DFT results

We ran r²SCAN shifted to the HSE06 gap on Ru2PtBa6O12Cl2 [P-3m1] and found that its n⊥c (λ = 589 nm) is 2.09 and its RI at 589 nm (along c) is 2.13.

We ran r²SCAN+rVV10 on C12H9Cl3INO [P-1] and found that its average Bader volume per C atom is 10.1 Å^3, its average Bader volume per H atom is 5.5 Å^3, its average Bader volume per O atom is 16.3 Å^3, its average Bader volume per N atom is 15.2 Å^3, its average Bader volume per I atom is 47.9 Å^3 and its average Bader volume per Cl atom is 29.5 Å^3.

We ran DFT (r2SCAN) on Ga2CoZr6 [P-62m] and found that its log-log slope of magnetic moment versus volume is 4.16 and its bulk modulus is 112 GPa.

We ran r²SCAN with spin–orbit coupling on ZrCe2Sr3P6 [C2/m] and found that its spin-orbit-induced spin splitting in the valence band is 0.00 meV, its linear spin-splitting coefficient for holes is 0.00 eV Å, its conduction-band spin splitting is 0.00 meV and its conduction-band spin-splitting coefficient α is 0.00 eV Å.

We ran DFT (r2SCAN) on PtPd4MgAs [P4/mmm] and found that its interband imaginary permittivity ε″ at 3 eV is 13 and its interband imaginary permittivity ε″ at 5 eV is 5.0.

When Zn8CaSr3 [R3m] is calculated with DFT (r2SCAN), the G-modulus is 24.9 GPa, the Young modulus is 62.9 GPa, the Poisson's ratio ν is 0.27, the theoretical density is 5.28 g/cm³, the bulk modulus is 44.8 GPa and the Ranganathan–Ostoja-Starzewski anisotropy index is 0.09.

We ran hybrid DFT (HSE06) on RbAuZrTe3 [P21/m] and found that its calculated band gap Eg is 0.47 eV.

We ran DFT (r2SCAN) on ScTaP [Pnma] and found that its mean net atomic charge of Sc from Bader analysis is 1.47 e, its mean net atomic charge of Ta from Bader analysis is 0.34 e and its mean net atomic charge of P from Bader analysis is -1.81 e.

We ran r²SCAN+rVV10 shifted to the HSE06 gap on GaCd2CuTe4 [I-42m] and found that its calculated absorption edge offset above Eg is 0.03 eV, its E_onset (direct absorption, α = 10/μm) is 2.25 eV, its absorption coefficient at 589 nm from direct transitions is 7.1 per μm and its ideal solar cell efficiency η (thickness L = 0.5 μm, direct absorption) is 31.8 %.

When Al4BaO7 [Pnma] is calculated with DFT (r2SCAN), the conduction-band effective mass is 0.44 m0.

When Bi3GaZr5 [P6_3/mcm] is calculated with DFT (r2SCAN), the reflectivity at 450 nm is 47 %, the reflectivity at 550 nm is 49 %, the reflectivity at 633 nm is 54 % and the reflectivity at 650 nm is 55 %.

When PdBi2CaO6 [R3] is calculated with r²SCAN shifted to the HSE06 gap, the n⊥c (λ = 589 nm) is 2.75 and the RI at 589 nm (along c) is 2.64.

When Al4ZnCu3La2 [P-4m2] is calculated with DFT (r2SCAN), the unscreened Drude plasma energy is 4.50 eV, the lowest unscreened intraband plasma energy over electric-field directions is 3.58 eV, the lowest plasmon frequency is 13.15 eV, the solar absorptivity of the opaque material is 39 %, the daylight transmission at 10 nm thickness is 27 % and the bandwidth of hyperbolic dispersion is 0.00 eV.

When Sm3Au3Bi4 [I-43d] is calculated with r²SCAN+rVV10 shifted to the HSE06 gap (remark: 4f levels left out), the long-wavelength limit of the optical refractive index n∞ is 5.21, the optical permittivity ε_opt is 27.1, the refractive index at 589 nm is 4.77, the E_onset (direct absorption, α = 1/μm) is 1.10 eV, the calculated absorption edge offset above Eg is 0.33 eV and the E_onset (direct absorption, α = 10/μm) is 1.21 eV.

When C12H6N2S4 [P2_1/c] is calculated with r²SCAN+rVV10, the mean net atomic charge of C from Bader analysis is 0.07 e, the mean net atomic charge of H from Bader analysis is 0.09 e, the mean net atomic charge of N from Bader analysis is -1.26 e and the mean net atomic charge of S from Bader analysis is 0.28 e.

When RuFe2V [F-43m] is calculated with DFT (r2SCAN), the B0 is 197 GPa.